r²SCAN predicts that Sb substitutional for Si at the C11b WSi₂ (211) twin boundary (solute at its minimum-energy site, area per solute 0.85 nm²) has a shortest Sb-Si distance from the solute of 2.67 Å, a shortest Sb-W distance from the solute of 2.75 Å, a Bader charge of the Sb solute of 0.04 e and a Voronoi volume of the Sb solute of 16.4 Å³.